First-principles data

We ran binary-encounter-Bethe (BEB) theory on Hartree-Fock orbitals with an ωB97M-V threshold on gaseous MoO2FCl (name: chlorofluorodioxomolybdenum) (remark: not checked against measurements; Hartree-Fock's electronic state may differ from DFT's) and found that its total electron-impact ionization cross section at 15 eV is 0.330 Å², its total electron-impact ionization cross section at 20 eV is 1.88 Å², its total electron-impact ionization cross section at 30 eV is 4.92 Å², its total electron-impact ionization cross section at 50 eV is 7.91 Å², its total electron-impact ionization cross section at 70 eV is 8.99 Å² and its total electron-impact ionization cross section at 100 eV is 9.32 Å². When gaseous NbOCl3 (name: trichlorooxoniobium) is calculated with binary-encounter-Bethe (BEB) theory on Hartree-Fock orbitals with an ωB97M-V threshold (remark: not checked against measurements; Hartree-Fock's electronic state may differ from DFT's), the total electron-impact ionization cross section at 15 eV is 0.728 Å², the total electron-impact ionization cross section at 20 eV is 3.87 Å², the total electron-impact ionization cross section at 30 eV is 8.25 Å², the total electron-impact ionization cross section at 50 eV is 12.0 Å², the total electron-impact ionization cross section at 70 eV is 13.0 Å² and the total electron-impact ionization cross section at 100 eV is 12.9 Å². When gaseous CrF4 (name: chromium tetrafluoride) is calculated with binary-encounter-Bethe (BEB) theory on Hartree-Fock orbitals with an ωB97M-V threshold (remark: not checked against measurements; its ionization threshold is unsure; Hartree-Fock's electronic state may differ from DFT's), the total electron-impact ionization cross section at 15 eV is 0.0759 Å², the total electron-impact ionization cross section at 20 eV is 0.369 Å², the total electron-impact ionization cross section at 30 eV is 2.24 Å², the total electron-impact ionization cross section at 50 eV is 4.49 Å², the total electron-impact ionization cross section at 70 eV is 5.57 Å² and the total electron-impact ionization cross section at 100 eV is 6.22 Å². When gaseous NiF2 (name: nickel difluoride) is calculated with binary-encounter-Bethe (BEB) theory on Hartree-Fock orbitals with an ωB97M-V threshold (remark: not checked against measurements; Hartree-Fock's electronic state may differ from DFT's), the total electron-impact ionization cross section at 15 eV is 0.0374 Å², the total electron-impact ionization cross section at 20 eV is 0.585 Å², the total electron-impact ionization cross section at 30 eV is 1.95 Å², the total electron-impact ionization cross section at 50 eV is 3.50 Å², the total electron-impact ionization cross section at 70 eV is 4.22 Å² and the total electron-impact ionization cross section at 100 eV is 4.63 Å². We ran binary-encounter-Bethe (BEB) theory on Hartree-Fock orbitals with an ωB97M-V threshold on gaseous C2H6 (name: ethane) (remark: not checked against measurements) and found that its total electron-impact ionization cross section at 15 eV is 0.518 Å², its total electron-impact ionization cross section at 20 eV is 1.91 Å², its total electron-impact ionization cross section at 30 eV is 4.01 Å², its total electron-impact ionization cross section at 50 eV is 5.76 Å², its total electron-impact ionization cross section at 70 eV is 6.12 Å² and its total electron-impact ionization cross section at 100 eV is 5.95 Å². When gaseous InF2Cl (name: chlorodifluoroindium) is calculated with binary-encounter-Bethe (BEB) theory on Hartree-Fock orbitals with an ωB97M-V threshold (remark: not checked against measurements), the total electron-impact ionization cross section at 15 eV is 0.356 Å², the total electron-impact ionization cross section at 20 eV is 1.76 Å², the total electron-impact ionization cross section at 30 eV is 4.14 Å², the total electron-impact ionization cross section at 50 eV is 6.71 Å², the total electron-impact ionization cross section at 70 eV is 7.67 Å² and the total electron-impact ionization cross section at 100 eV is 7.98 Å². We ran binary-encounter-Bethe (BEB) theory on Hartree-Fock orbitals with an ωB97M-V threshold on gaseous BMeF2 (name: difluoro(methyl)borane) (remark: not checked against measurements) and found that its total electron-impact ionization cross section at 15 eV is 0.110 Å², its total electron-impact ionization cross section at 20 eV is 0.927 Å², its total electron-impact ionization cross section at 30 eV is 2.90 Å², its total electron-impact ionization cross section at 50 eV is 4.97 Å², its total electron-impact ionization cross section at 70 eV is 5.73 Å² and its total electron-impact ionization cross section at 100 eV is 5.98 Å². We ran binary-encounter-Bethe (BEB) theory on Hartree-Fock orbitals with an ωB97M-V threshold on gaseous NF (name: nitrogen monofluoride) (remark: not checked against measurements) and found that its total electron-impact ionization cross section at 15 eV is 0.104 Å², its total electron-impact ionization cross section at 20 eV is 0.371 Å², its total electron-impact ionization cross section at 30 eV is 1.12 Å², its total electron-impact ionization cross section at 50 eV is 2.01 Å², its total electron-impact ionization cross section at 70 eV is 2.40 Å² and its total electron-impact ionization cross section at 100 eV is 2.58 Å². We ran binary-encounter-Bethe (BEB) theory on Hartree-Fock orbitals with an ωB97M-V threshold on gaseous RhF4 (name: rhodium tetrafluoride) (remark: not checked against measurements; Hartree-Fock's electronic state may differ from DFT's) and found that its total electron-impact ionization cross section at 15 eV is 0.0362 Å², its total electron-impact ionization cross section at 20 eV is 0.468 Å², its total electron-impact ionization cross section at 30 eV is 2.57 Å², its total electron-impact ionization cross section at 50 eV is 5.15 Å², its total electron-impact ionization cross section at 70 eV is 6.35 Å² and its total electron-impact ionization cross section at 100 eV is 7.04 Å². When gaseous [GaF3]2 (name: gallium trifluoride dimer) is calculated with binary-encounter-Bethe (BEB) theory on Hartree-Fock orbitals with an ωB97M-V threshold (remark: not checked against measurements; its ionization threshold is unsure), the total electron-impact ionization cross section at 15 eV is 0.00890 Å², the total electron-impact ionization cross section at 20 eV is 0.662 Å², the total electron-impact ionization cross section at 30 eV is 3.48 Å², the total electron-impact ionization cross section at 50 eV is 6.99 Å², the total electron-impact ionization cross section at 70 eV is 8.76 Å² and the total electron-impact ionization cross section at 100 eV is 9.79 Å². We ran binary-encounter-Bethe (BEB) theory on Hartree-Fock orbitals with an ωB97M-V threshold on gaseous COF2 (name: carbonyl fluoride) (remark: not checked against measurements) and found that its total electron-impact ionization cross section at 15 eV is 0.0590 Å², its total electron-impact ionization cross section at 20 eV is 0.411 Å², its total electron-impact ionization cross section at 30 eV is 1.65 Å², its total electron-impact ionization cross section at 50 eV is 3.26 Å², its total electron-impact ionization cross section at 70 eV is 4.01 Å² and its total electron-impact ionization cross section at 100 eV is 4.41 Å². When gaseous SnCl3(OH) (name: trichloro(hydroxo)tin) is calculated with binary-encounter-Bethe (BEB) theory on Hartree-Fock orbitals with an ωB97M-V threshold (remark: not checked against measurements), the total electron-impact ionization cross section at 15 eV is 0.962 Å², the total electron-impact ionization cross section at 20 eV is 4.13 Å², the total electron-impact ionization cross section at 30 eV is 8.60 Å², the total electron-impact ionization cross section at 50 eV is 12.4 Å², the total electron-impact ionization cross section at 70 eV is 13.2 Å² and the total electron-impact ionization cross section at 100 eV is 12.9 Å². We ran binary-encounter-Bethe (BEB) theory on Hartree-Fock orbitals with an ωB97M-V threshold on gaseous GaF3(CO) (name: carbonyltrifluorogallium) (remark: not checked against measurements; its ionization threshold is unsure) and found that its total electron-impact ionization cross section at 15 eV is 0.0495 Å², its total electron-impact ionization cross section at 20 eV is 0.747 Å², its total electron-impact ionization cross section at 30 eV is 3.07 Å², its total electron-impact ionization cross section at 50 eV is 5.78 Å², its total electron-impact ionization cross section at 70 eV is 7.03 Å² and its total electron-impact ionization cross section at 100 eV is 7.68 Å². We ran binary-encounter-Bethe (BEB) theory on Hartree-Fock orbitals with an ωB97M-V threshold on gaseous CHF2CN (name: difluoroacetonitrile) (remark: not checked against measurements) and found that its total electron-impact ionization cross section at 15 eV is 0.165 Å², its total electron-impact ionization cross section at 20 eV is 0.967 Å², its total electron-impact ionization cross section at 30 eV is 2.89 Å², its total electron-impact ionization cross section at 50 eV is 5.10 Å², its total electron-impact ionization cross section at 70 eV is 5.99 Å² and its total electron-impact ionization cross section at 100 eV is 6.34 Å². When gaseous TeOF4 (name: tetrafluorooxotellurium) is calculated with binary-encounter-Bethe (BEB) theory on Hartree-Fock orbitals with an ωB97M-V threshold (remark: not checked against measurements), the total electron-impact ionization cross section at 15 eV is 0.229 Å², the total electron-impact ionization cross section at 20 eV is 0.890 Å², the total electron-impact ionization cross section at 30 eV is 3.26 Å², the total electron-impact ionization cross section at 50 eV is 6.09 Å², the total electron-impact ionization cross section at 70 eV is 7.36 Å² and the total electron-impact ionization cross section at 100 eV is 7.98 Å². When gaseous WF5(NCO) (name: pentafluoro(isocyanato)tungsten) is calculated with binary-encounter-Bethe (BEB) theory on Hartree-Fock orbitals with an ωB97M-V threshold (remark: not checked against measurements; Hartree-Fock's electronic state may differ from DFT's), the total electron-impact ionization cross section at 15 eV is 0.316 Å², the total electron-impact ionization cross section at 20 eV is 1.10 Å², the total electron-impact ionization cross section at 30 eV is 4.48 Å², the total electron-impact ionization cross section at 50 eV is 8.51 Å², the total electron-impact ionization cross section at 70 eV is 10.3 Å² and the total electron-impact ionization cross section at 100 eV is 11.3 Å². When gaseous WHF5 (name: pentafluorohydridotungsten) is calculated with binary-encounter-Bethe (BEB) theory on Hartree-Fock orbitals with an ωB97M-V threshold (remark: not checked against measurements; Hartree-Fock's electronic state may differ from DFT's), the total electron-impact ionization cross section at 15 eV is 0.110 Å², the total electron-impact ionization cross section at 20 eV is 0.591 Å², the total electron-impact ionization cross section at 30 eV is 3.08 Å², the total electron-impact ionization cross section at 50 eV is 6.02 Å², the total electron-impact ionization cross section at 70 eV is 7.39 Å² and the total electron-impact ionization cross section at 100 eV is 8.15 Å². We ran binary-encounter-Bethe (BEB) theory on Hartree-Fock orbitals with an ωB97M-V threshold on gaseous GeMeF3 (name: trifluoro(methyl)germane) (remark: not checked against measurements) and found that its total electron-impact ionization cross section at 15 eV is 0.114 Å², its total electron-impact ionization cross section at 20 eV is 0.965 Å², its total electron-impact ionization cross section at 30 eV is 3.49 Å², its total electron-impact ionization cross section at 50 eV is 6.19 Å², its total electron-impact ionization cross section at 70 eV is 7.24 Å² and its total electron-impact ionization cross section at 100 eV is 7.64 Å². When gaseous SnCl2(OH)2 (name: dichlorodihydroxotin) is calculated with binary-encounter-Bethe (BEB) theory on Hartree-Fock orbitals with an ωB97M-V threshold (remark: not checked against measurements), the total electron-impact ionization cross section at 15 eV is 0.785 Å², the total electron-impact ionization cross section at 20 eV is 3.44 Å², the total electron-impact ionization cross section at 30 eV is 7.43 Å², the total electron-impact ionization cross section at 50 eV is 11.0 Å², the total electron-impact ionization cross section at 70 eV is 11.9 Å² and the total electron-impact ionization cross section at 100 eV is 11.8 Å². When gaseous AgF2 (name: silver difluoride) is calculated with binary-encounter-Bethe (BEB) theory on Hartree-Fock orbitals with an ωB97M-V threshold (remark: not checked against measurements; Hartree-Fock's electronic state may differ from DFT's), the total electron-impact ionization cross section at 15 eV is 0.209 Å², the total electron-impact ionization cross section at 20 eV is 1.06 Å², the total electron-impact ionization cross section at 30 eV is 3.00 Å², the total electron-impact ionization cross section at 50 eV is 5.04 Å², the total electron-impact ionization cross section at 70 eV is 5.89 Å² and the total electron-impact ionization cross section at 100 eV is 6.30 Å². We ran binary-encounter-Bethe (BEB) theory on Hartree-Fock orbitals with an ωB97M-V threshold on gaseous SO3 (name: sulfur trioxide) (remark: not checked against measurements) and found that its total electron-impact ionization cross section at 15 eV is 0.0884 Å², its total electron-impact ionization cross section at 20 eV is 0.733 Å², its total electron-impact ionization cross section at 30 eV is 2.55 Å², its total electron-impact ionization cross section at 50 eV is 4.54 Å², its total electron-impact ionization cross section at 70 eV is 5.36 Å² and its total electron-impact ionization cross section at 100 eV is 5.68 Å². When gaseous AlFCl2 (name: dichlorofluoroaluminium) is calculated with binary-encounter-Bethe (BEB) theory on Hartree-Fock orbitals with an ωB97M-V threshold (remark: not checked against measurements), the total electron-impact ionization cross section at 15 eV is 0.619 Å², the total electron-impact ionization cross section at 20 eV is 2.68 Å², the total electron-impact ionization cross section at 30 eV is 5.71 Å², the total electron-impact ionization cross section at 50 eV is 8.31 Å², the total electron-impact ionization cross section at 70 eV is 8.92 Å² and the total electron-impact ionization cross section at 100 eV is 8.76 Å². When gaseous ClF5 (name: chlorine pentafluoride) is calculated with binary-encounter-Bethe (BEB) theory on Hartree-Fock orbitals with an ωB97M-V threshold (remark: not checked against measurements), the total electron-impact ionization cross section at 15 eV is 0.0657 Å², the total electron-impact ionization cross section at 20 eV is 0.413 Å², the total electron-impact ionization cross section at 30 eV is 2.36 Å², the total electron-impact ionization cross section at 50 eV is 5.02 Å², the total electron-impact ionization cross section at 70 eV is 6.33 Å² and the total electron-impact ionization cross section at 100 eV is 7.07 Å². We ran binary-encounter-Bethe (BEB) theory on Hartree-Fock orbitals with an ωB97M-V threshold on gaseous CF2Cl2 (name: dichlorodifluoromethane) (remark: not checked against measurements) and found that its total electron-impact ionization cross section at 15 eV is 0.487 Å², its total electron-impact ionization cross section at 20 eV is 2.05 Å², its total electron-impact ionization cross section at 30 eV is 4.84 Å², its total electron-impact ionization cross section at 50 eV is 7.67 Å², its total electron-impact ionization cross section at 70 eV is 8.60 Å² and its total electron-impact ionization cross section at 100 eV is 8.76 Å². We ran binary-encounter-Bethe (BEB) theory on Hartree-Fock orbitals with an ωB97M-V threshold on gaseous NH (name: imidogen) (remark: not checked against measurements) and found that its total electron-impact ionization cross section at 15 eV is 0.0466 Å², its total electron-impact ionization cross section at 20 eV is 0.454 Å², its total electron-impact ionization cross section at 30 eV is 1.10 Å², its total electron-impact ionization cross section at 50 eV is 1.74 Å², its total electron-impact ionization cross section at 70 eV is 1.94 Å² and its total electron-impact ionization cross section at 100 eV is 1.97 Å². When gaseous GaF(OH)2 (name: fluorodihydroxogallium) is calculated with binary-encounter-Bethe (BEB) theory on Hartree-Fock orbitals with an ωB97M-V threshold (remark: not checked against measurements), the total electron-impact ionization cross section at 15 eV is 0.213 Å², the total electron-impact ionization cross section at 20 eV is 1.25 Å², the total electron-impact ionization cross section at 30 eV is 3.32 Å², the total electron-impact ionization cross section at 50 eV is 5.53 Å², the total electron-impact ionization cross section at 70 eV is 6.45 Å² and the total electron-impact ionization cross section at 100 eV is 6.83 Å². We ran binary-encounter-Bethe (BEB) theory on Hartree-Fock orbitals with an ωB97M-V threshold on gaseous ZrF3(OH) (name: trifluoro(hydroxo)zirconium) (remark: not checked against measurements; Hartree-Fock's electronic state may differ from DFT's) and found that its total electron-impact ionization cross section at 15 eV is 0.210 Å², its total electron-impact ionization cross section at 20 eV is 1.12 Å², its total electron-impact ionization cross section at 30 eV is 3.54 Å², its total electron-impact ionization cross section at 50 eV is 6.12 Å², its total electron-impact ionization cross section at 70 eV is 7.31 Å² and its total electron-impact ionization cross section at 100 eV is 7.89 Å². We ran binary-encounter-Bethe (BEB) theory on Hartree-Fock orbitals with an ωB97M-V threshold on gaseous B(OH)3 (name: trihydroxyborane) (remark: not checked against measurements) and found that its total electron-impact ionization cross section at 15 eV is 0.308 Å², its total electron-impact ionization cross section at 20 eV is 1.35 Å², its total electron-impact ionization cross section at 30 eV is 3.50 Å², its total electron-impact ionization cross section at 50 eV is 5.67 Å², its total electron-impact ionization cross section at 70 eV is 6.48 Å² and its total electron-impact ionization cross section at 100 eV is 6.72 Å². When gaseous B(O)Me (name: methyloxoboron) is calculated with binary-encounter-Bethe (BEB) theory on Hartree-Fock orbitals with an ωB97M-V threshold (remark: not checked against measurements), the total electron-impact ionization cross section at 15 eV is 0.295 Å², the total electron-impact ionization cross section at 20 eV is 1.39 Å², the total electron-impact ionization cross section at 30 eV is 3.31 Å², the total electron-impact ionization cross section at 50 eV is 5.08 Å², the total electron-impact ionization cross section at 70 eV is 5.60 Å² and the total electron-impact ionization cross section at 100 eV is 5.61 Å². When gaseous ClNO2 (name: nitryl chloride) is calculated with binary-encounter-Bethe (BEB) theory on Hartree-Fock orbitals with an ωB97M-V threshold (remark: not checked against measurements), the total electron-impact ionization cross section at 15 eV is 0.324 Å², the total electron-impact ionization cross section at 20 eV is 1.50 Å², the total electron-impact ionization cross section at 30 eV is 3.53 Å², the total electron-impact ionization cross section at 50 eV is 5.66 Å², the total electron-impact ionization cross section at 70 eV is 6.41 Å² and the total electron-impact ionization cross section at 100 eV is 6.59 Å². When gaseous CF3CH2OCF2CHF2 (name: 1,1,2,2-tetrafluoroethyl 2,2,2-trifluoroethyl ether) is calculated with binary-encounter-Bethe (BEB) theory on Hartree-Fock orbitals with an ωB97M-V threshold (remark: not checked against measurements), the total electron-impact ionization cross section at 15 eV is 0.135 Å², the total electron-impact ionization cross section at 20 eV is 1.04 Å², the total electron-impact ionization cross section at 30 eV is 4.96 Å², the total electron-impact ionization cross section at 50 eV is 10.1 Å², the total electron-impact ionization cross section at 70 eV is 12.5 Å² and the total electron-impact ionization cross section at 100 eV is 13.7 Å². When gaseous AlOF2 (name: difluorooxoaluminium) is calculated with binary-encounter-Bethe (BEB) theory on Hartree-Fock orbitals with an ωB97M-V threshold (remark: not checked against measurements), the total electron-impact ionization cross section at 15 eV is 0.0510 Å², the total electron-impact ionization cross section at 20 eV is 0.577 Å², the total electron-impact ionization cross section at 30 eV is 2.21 Å², the total electron-impact ionization cross section at 50 eV is 3.99 Å², the total electron-impact ionization cross section at 70 eV is 4.75 Å² and the total electron-impact ionization cross section at 100 eV is 5.09 Å².